First-principles data

With r²SCAN+rVV10, we obtain for Sc2Mg [Cmcm] (remark: the magnetic order is undecided) a magnetic moment of 0.34 μB per atom.